Simulation summary

Crystal	Theory	net charge of the adsorbed species by Bader analysis [e]	Work function change upon adsorption at one adsorbate per 1.58 nm² [eV]	Highest unscaled harmonic adsorbate frequency ω_max [cm^-1]
CHOH on the Si-terminated PtSi(011) surface (axes b < a < c)	rev-vdW-DF2	-0.50	-0.14	3281